First-principles data

Ba$_{3}$SnS (space group Pnma), temperature: 600, bands: hse06, carriers: holes, doping: 19 by perturbation theory (r2SCAN) -> electronic permittivity, as AMSET was given it 11.2
CaPb$_{4}$Te$_{5}$ (space group I4/m), temperature: 600, bands: hse06, carriers: holes, doping: 19 by perturbation theory (r2SCAN) -> electronic permittivity, as AMSET was given it 17.2
Zn2Mo3O8 (space group P63mc) by perturbation theory (r2SCAN+U) -> electronic permittivity, as AMSET was given it 6.2
RbInSb$_{4}$ (space group C2), temperature: 600, bands: hse06, carriers: electrons, doping: 19 by perturbation theory (r2SCAN) -> electronic permittivity, as AMSET was given it 10.7
CsIr$_{5}$S$_{8}$ (space group C2/m), temperature: 600, bands: hse06, carriers: holes, doping: 19 by perturbation theory (r2SCAN) -> electronic permittivity, as AMSET was given it 13.0
α-MgAgSb, temperature: 900, bands: hse06, carriers: holes, doping: 19 by perturbation theory (r2SCAN) -> electronic permittivity, as AMSET was given it 20.5
Mg$_{2}$HgCdSe$_{4}$ (space group I$\bar{4}$2m) by perturbation theory (r2SCAN) -> electronic permittivity, as AMSET was given it 5.8
Rb2TlGaSn4 (space group Cc), temperature: 600, bands: hse06, carriers: holes, doping: 19 by perturbation theory (r2SCAN) -> electronic permittivity, as AMSET was given it 29.1
Mg3V2O8 (space group R-3m) by perturbation theory (r2SCAN) -> electronic permittivity, as AMSET was given it 3.5
GeAsSe (space group Pnna) by perturbation theory (r2SCAN) -> electronic permittivity, as AMSET was given it 8.7
Mo3Sb5Te2 (space group I4/mmm), temperature: 600, bands: hse06, carriers: holes, doping: 19 by perturbation theory (r2SCAN) -> electronic permittivity, as AMSET was given it 23.7
Zn$_{2}$In$_{3}$GaO$_{8}$ (space group R$\bar{3}$m), temperature: 300, bands: hse06, carriers: electrons, doping: 19 by perturbation theory (r2SCAN) -> electronic permittivity, as AMSET was given it 4.2
K$_{2}$Zn$_{3}$Sn$_{2}$Sb$_{6}$ (space group I$\bar{4}$3m), temperature: 600, bands: hse06, carriers: holes, doping: 19 by perturbation theory (r2SCAN) -> electronic permittivity, as AMSET was given it 19.4
WO$_{3}$ (space group P2$_{1}$/c), temperature: 900, bands: hse06, carriers: electrons, doping: 19 by perturbation theory (r2SCAN+U) -> electronic permittivity, as AMSET was given it 5.3
AgCu$_{3}$O$_{2}$ (space group Cmce), temperature: 600, bands: hse06, carriers: holes, doping: 19 by perturbation theory (r2SCAN+U) -> electronic permittivity, as AMSET was given it 6.7
CsSn$_{2}$GeSb$_{3}$ (space group Pnma), temperature: 900, bands: hse06, carriers: electrons, doping: 19 by perturbation theory (r2SCAN) -> electronic permittivity, as AMSET was given it 11.9